DFT results

crystal  symmetry  theory  theoretical least direct gap [eV]  theoretical band gap with spin-orbit coupling [eV]  theoretical least direct gap with spin-orbit coupling [eV]
KRbSbF5  No. 63  HSE06 hybrid DFT  6.21  6.04  6.18